{"formula": "Sm3AlO6", "sg": "Cmc21", "xc": "r2SCAN", "maximum thickness-mode coupling k_t² for longitudinal bulk acoustic waves [%]": 0.2, "maximum longitudinal piezoelectric coefficient d_33 [pC/N]": 2.5, "highest longitudinal piezoelectric stress constant [C/m²]": 0.23, "max. clamped-film piezoelectric constant e31,f [C/m²]": 0.40, "maximum longitudinal piezoelectric voltage coefficient [mV m/N]": 20.0, "(e31,f²/ε)_max [GPa]": 1.3}